{"compound": "trigonal C1 In1 N1 Si1", "space_group": "P3m1", "method": "PET-OMAD-S (machine-learned potential)", "c44 [GPa]": 82.17, "polycrystalline Poisson's ratio ν (Hill average)": 0.252, "empirical Vickers hardness estimate [GPa]": 15.18, "isotropic aggregate V_P [km s⁻¹]": 7.375, "polycrystalline transverse sound velocity [km s⁻¹]": 4.247, "Debye temperature Θ_D from the average sound velocity [K]": 603.6}
{"compound": "orthorhombic In1 Mg3 Ni2 Rh2", "space_group": "Fmmm", "method": "RPA@r2SCAN", "mixing enthalpy with respect to P4/mmm RhNiMg2 and P4/mmm RhNiIn2 [meV atom⁻¹]": -50.91}
{"compound": "monoclinic Hg1 Pb5 Te6", "space_group": "C2/m", "method": "DFT-PBEsol", "modulus of rigidity (Hill average) [GPa]": 15.67, "VRH Young's modulus [GPa]": 42.12, "polycrystalline Poisson's ratio ν (Hill average)": 0.344, "isotropic aggregate V_P [km s⁻¹]": 2.778, "polycrystalline transverse sound velocity [km s⁻¹]": 1.354, "Debye temperature Θ_D from the average sound velocity [K]": 142.0}
{"compound": "monoclinic Ba1 Hf1 O5 Si1", "space_group": "C2/c", "method": "DFT (r2SCAN)", "E_form [eV atom⁻¹]": -3.4}
{"compound": "MoPd2Au2", "space_group": "P-3m1", "method": "LDA (VWN)", "density of states within about 0.2 eV of the Fermi energy [states/eV per atom]": 0.810}
{"compound": "trigonal Au2 Ga2 Sc1 Sr1", "space_group": "P-3m1", "method": "HISS", "remark": "without LO-TO splitting", "highest Γ-point phonon frequency [cm-1]": 231}
{"compound": "monoclinic Pt1 Ru2", "space_group": "C2/c", "method": "DFT-PBEsol", "room-temperature resistivity [uOhm cm]": 22}
{"compound": "Cu2ZnSiS4", "space_group": "Pc", "system": "+1.2% biaxial strain in the (100) plane", "method": "r2SCAN+D3(BJ)", "E(ε) − E(0) [meV atom⁻¹]": 2.186, "mean in-plane stress σ_∥ (positive = tensile) [GPa]": 1.642}
{"compound": "CaMgBiBr", "space_group": "R-3m", "method": "LAK", "calculated E_g [eV]": 1.6}
{"compound": "tetragonal Cu1 P1 Si1 Ti1", "space_group": "P4/nmm", "system": "keeping the ZrCuSiP lattice", "method": "HISS+SOC", "calculated E_g [eV]": 0.0}
{"compound": "orthorhombic Au2 In1 Y2", "space_group": "Cmmm", "method": "DFT (LDA)", "density of states within about 0.2 eV of the Fermi energy [states/eV per atom]": 0.625}
{"compound": "rhombohedral Pb5 S2 Se2 Te1", "space_group": "R3m", "system": "+2% strain applied along the [0001] axis", "method": "HLE16", "calculated E_g [eV]": 1.4}
{"compound": "orthorhombic Ge5 Si3 W4", "space_group": "Imm2", "method": "r2SCAN+SOC", "mean atomic volume [Å³ per atom]": 14}
{"compound": "rhombohedral Ca4 Cl1 I1 P2", "space_group": "R-3m", "method": "mBEEF", "E_form [eV atom⁻¹]": -1.7}
{"compound": "trigonal Al1 B1 N1 P1", "space_group": "P3m1", "method": "hybrid DFT (HSE06)", "calculated direct band gap [eV]": 2.267}
{"compound": "monoclinic Ca1 Rb2 Se4 Th1", "space_group": "P2/m", "method": "DFT-PBEsol", "lowest optical-branch frequency at the BZ center (negative for an imaginary mode) [cm-1]": 55.48, "mean electronic dielectric constant ε_∞": 5.122, "zero-frequency electronic refractive index (directional average)": 2.263}
{"compound": "tetragonal Cl2 Fr2 K2 O1", "space_group": "I4/mmm", "method": "DFT (r2SCAN)", "E_form [eV atom⁻¹]": -1.8}
{"compound": "InGaAlPAs2", "space_group": "Cm", "method": "DFT (r2SCAN)", "cell parameter a [Å]": 13.45, "b lattice parameter [Å]": 4.063, "lattice constant c [Å]": 5.757, "ρ_calc [g cm⁻³]": 4.584, "mean nearest-neighbor separation [Å]": 2.426, "mean bond length at the Ga site for 4-fold coordination [Å]": 2.439}
{"compound": "CrGa2S4", "space_group": "P-3m1", "method": "r2SCAN+rVV10", "remark": "doubtful", "lowest optical-branch frequency at the BZ center (negative for an imaginary mode) [cm-1]": -239.0}
{"compound": "monoclinic La1 O6 Y3", "space_group": "Cm", "method": "hybrid DFT (HSE06)", "mean atomic volume [Å³ per atom]": 14}
{"compound": "tetragonal Ag1 Ba4 C2 Na1 O10", "space_group": "I-42m", "system": "under an applied pressure of 12 GPa", "method": "r2SCAN+rVV10", "calculated direct band gap [eV]": 2.493}
{"compound": "rhombohedral Mg1 Sn1 Te2", "space_group": "R-3m", "system": "under an applied pressure of 0.5 GPa", "method": "DFT (LDA)", "density of states within about 0.2 eV of the Fermi energy [states/eV per atom]": 0.040}
{"compound": "orthorhombic Al2 In2 N1 P3", "space_group": "Amm2", "system": "-3% biaxial strain parallel to (001)", "method": "MACE-MPA-0+D3(BJ) (machine-learned potential)", "mean atomic volume [Å³ per atom]": 19}
{"compound": "TiTaCo2Si2", "space_group": "Amm2", "method": "PET-OMat-S (machine-learned potential)", "lowest optical-branch frequency at the BZ center (negative for an imaginary mode) [cm-1]": 104.7}